Calculated properties

Within WC, an In_Mg center in MgRh₂Si (space group P4/mmm) (1/8 substitution) is found to have a density of states within about 0.4 eV of the Fermi level of 0.311 states/eV per atom. Within r²SCAN+SOC, La₃ZnIn₂ (space group P4/mmm) (remark: doubtful: it includes the strain energy of another functional's geometry) is found to have an energy of formation of -0.54 eV/atom. Within PET-OMAD-S (machine-learned potential), TiTaW₄ (space group Cmmm) (remark: without LO-TO splitting) is found to have a top optical phonon of 249 cm-1. HfBi₂Sb (space group Cmc2₁) was studied in GGA-PBEsol, where its density of states within about 0.4 eV of the Fermi level equals 0.498 states/eV per atom, its shear modulus (Hill average) equals 37.93 GPa, its Young's modulus (Hill average) equals 97.28 GPa, its highest zone-centre vibration of the computed cell equals 150.9 cm⁻¹, its energy of mixing from HfBi3 and HfSb3 in the Cmcm structure equals -0.279 meV/atom and its Poisson's ratio (Hill average) equals 0.282. Within HISS, Pu2O2S (space group P-3m1) is found to have a calculated band gap of 1.23 eV. A (001)-oriented surface of MgCu₄P₂ (space group P4₂/mnm) (thickness t = 9.3 Å) was studied in GGA-PBEsol, where its density of states within about 0.2 eV of the Fermi level equals 0.169 states/eV per atom. A (010)-oriented surface of HfTiGe₄ (space group Amm2) (thickness t = 7.4 Å) was studied in vdW-DF2, where its calculated band gap equals 0.00 eV. A (100) film of HfZrTa₂Si₂ (~8 Å thick, outermost Ta replaced by Ti) was studied in HISS, where its density of states within about 0.2 eV of the Fermi level equals 0.654 states/eV per atom. IrPtNi₂Si₄ (space group Pm) was studied in MACE-MPA-0 (machine-learned potential), where its energy of formation equals -0.59 eV/atom. A (110) film of ScNi (~9 Å thick, outermost Ni replaced by Pt) was studied in LDA, where its work function equals 3.87 eV. CdHg₃Zn₄S₈ (space group P3m1) was studied in r²SCAN, where its calculated widest gap near the Fermi level equals 0.688 eV and its calculated gap between filled and empty levels equals 0.688 eV. The (100) surface of Nb2Ni (space group I4/mcm) (9.2 Å film) was studied in HSE, where its work function equals 3.58 eV. In₂AlAs₃ (space group P6₃mc) was studied in TASK, where its calculated widest gap near the Fermi level equals 1.335 eV and its calculated gap between filled and empty levels equals 1.335 eV. Mg₄Zr₄ZnCd (space group Cmmm) was studied in r²SCAN, where its calculated band gap equals 0.00 eV. A neutral V_K center (4-fold site) in K₃NiO₂ (space group P4₁2₁2) (24-site supercell) was studied in HSE (remark: doubtful), where its calculated widest gap near the Fermi level equals 1.049 eV. Li₂ZnGeS₄ (space group C2) was studied in GGA-PBEsol, where its median energy of the optical transitions equals 6.199 eV. RbSeS₂ (space group P1) was studied in HSE, where its hole mass (harmonic mean over directions) equals 0.968 m_e. Within GGA-PBEsol, AcCdPO (space group P4/nmm) is found to have a mean electron mass of 0.28 m_e. Within GGA-PBEsol, a Ru_Ta center in ZrTaN₃ (space group Pnma) (1/8 substitution) (remark: doubtful: the moment doesn't fit the electron count, so bands are partly filled on this k-mesh) is found to have a net spin moment of the cell of 0.590 μB and a largest spin moment on one atom of 0.226 μB. The (010) surface of Cs2AuCdO (space group P21/m) (9.7 Å film) was studied in HSE, where its electron affinity equals 1.77 eV. Within GGA-PBEsol, Sr4Mg2In6Al7Cd (space group C2) (close pair) is found to have a density of states within about 0.4 eV of the Fermi level of 0.291 states/eV per atom. CaPd₂In₇ (space group I4/mmm) was studied in GGA-PBEsol, where its bulk modulus equals 67 GPa. CoSiGe (space group P4/nmm) was studied in PBEsol+DMFT, where its largest lasting moment of a d shell in the paramagnet equals 0.044 μB, its largest instantaneous moment of a d shell equals 1.297 μB and its mass enhancement of the quasiparticles equals 1.140. Within GGA-PBEsol, V₄MoMn₅ (space group P4/mmm) is found to have a volume of 11.7 Å³/atom. A (010)-oriented surface of MgPdF₄ (space group Cmmm) (thickness t = 6.7 Å) was studied in GGA-PBEsol, where its density of states within about 0.2 eV of the Fermi level equals 1.165 states/eV per atom. Within N12-SX, the (100) surface of Pb4SnSSe4 (space group I4/m) (9.5 Å film) is found to have an ionization energy of 4.68 eV. A neutral Se_S center (next to 3 Zr) in HfZr₂S₄Se₂ (space group P3̄m1) (36-site supercell) was studied in r²SCAN+D3(BJ), where its mean outward shift of the defect site's first shell of neighbours equals 0.033 Å and its largest shift of a host atom equals 0.040 Å. A neutral Hᵢ center in LaGa₆Al (space group P4/mmm) (32-atom simulation cell, with respect to the elemental phases) was studied in HSE (remark: doubtful: it includes the strain energy of another functional's geometry), where its defect formation energy equals 0.95 eV. 1T-niobium diselenide (space group P3̄m1) was studied in r²SCAN+D3(BJ), where its density of states within about 0.4 eV of the Fermi level equals 0.527 states/eV per atom. Within r²SCAN, a C_N center in Zr₂InN (space group P2₁/m) (1/8 substitution) is found to have a lattice constant a of 3.275 Å, a lattice constant b of 4.634 Å, a lattice constant c of 9.273 Å, a mean distance from the doped site to its 6 nearest neighbours of 2.294 Å and a change in volume per atom of 0.473 %. Within GGA-PBEsol, a Cu_Mg center in Mg₃RhPd₂Ga₃ (space group P6̄2m) (1/9 substitution) is found to have a substitution energy of 0.90 eV. Within PBEsol+DMFT, a Hf_Ti center in TiRh₃In₂ (space group P4/mmm) (1/4 substitution) is found to have a largest lasting moment of a d shell in the paramagnet of 0.085 μB and a largest instantaneous moment of a d shell of 1.520 μB.